Calculated properties

| Formula | Space group | Functional | Remark | Hole eff. mass (directional harmonic avg.) [m_0] |
|---|---|---|---|---|
| Br6CaCsIn | P312, trigonal | r2SCAN+D4 | doubtful | 4.331 |